Q: What does r²SCAN give for the (110) RhAsS surface (space group P213) (4.1 Å film)?
A: The average nearest-neighbor distance ⟨dNN⟩ is 2.246 Å, the height difference between the highest and lowest nuclei in the film is 4.177 Å and the shortest interatomic contact is 2.217 Å.

Q: What does GGA-PBEsol give for a Pb dopant on an In site (Pb_{In}) (site 2 of 4) in Au-In-Sn compound AuInSn (space group Cm) (1 in 12)?
A: The substitution energy E_sub is 0.41 eV.

Task: estimate the LDA result for a P dopant on a S site (P_{S}) (site 2 of 2) in In2Ag2S3Te (space group C2) (1 in 12) (remark: doubtful: it includes the strain energy of another functional's geometry).
Answer: substitution energy E_sub 1.73 eV

Task: estimate the HSE result for a neutral O interstitial (O_{i}) in vanadium phosphide V3P (space group Pm-3n) (32-atom cell) (remark: doubtful: the average over energy may be far from the value at the Fermi level itself, and can even change the other way).
Answer: density of states within about 0.4 eV of the Fermi energy 0.360 states/eV per atom

Task: estimate the r²SCAN result for a neutral N vacancy defect (Vac_{N}) (next to 2 Ga and 2 In) in indium gallium nitride In2GaN3 (space group C2221) (24-atom cell, from the pure elements).
Answer: E_f 2.33 eV

Q: What does GGA-PBEsol give for a Sr dopant on a Mo site (Sr_{Mo}) in rocksaline MoMgN2 (1 in 8) (remark: doubtful)?
A: The total spin magnetic moment of the cell is 1.363 Bohr magnetons and the highest spin magnetic moment among all atomic sites is 0.197 Bohr magnetons.

Q: What does LDA give for the (010) MoWGe2Si2 surface (space group Amm2) (4.6 Å film)?
A: The vacuum work function is 4.66 eV.

Q: What does PET-OMat-S (machine-learned potential) give for the Ta-W-Ru compound Ta4WRu (space group P4/mmm)?
A: The elastic stiffness coefficient c44 is 85.80 GPa, the ν_VRH is 0.331, the isotropic aggregate VP is 4.522 km/s, the isotropic aggregate VS is 2.271 km/s and the Debye temperature derived from elastic moduli is 294.5 K.

Task: estimate the mBEEF result for a Bi dopant on a Se site (Bi_{Se}) (site 2 of 3) in ordered HfSe1.5Te0.5 (space group Pm) (1 in 12) (remark: doubtful: it includes the strain energy of another functional's geometry).
Answer: substitution energy E_sub 2.81 eV

Task: estimate the r²SCAN result for the (10-10) surface of hafnium mononitride (HfN) (space group P63/mmc) (5.4 Å film).
Answer: vacuum work function 3.98 eV
Measurements on HfN (Fm-3m) find a work function of 3.7 eV.

Q: What does r2SCAN0 give for Zn6Mg2Cs2As3P3 (space group C2)?
A: The calculated band gap is 2.03 eV.

Q: What does GAM give for Hg substituting for Cd (4-fold site) in Cd2OS (space group Pnma) (1 in 16) (remark: doubtful: it includes the strain energy of another functional's geometry)?
A: The substitution energy E_sub is 1.64 eV.